First-principles data

r2SCAN+rVV10 predicts that Ru3WTi4 (P4/mmm, no. 123) has an electronic density of states near the Fermi level (within about 0.2 eV) of 0.490 states/eV per atom.

HSE gives cubic CdO2 (Pa-3, no. 205) (-3.6% equibiaxial strain in (110)) an average volume per atom of 12.1 Å^3/atom.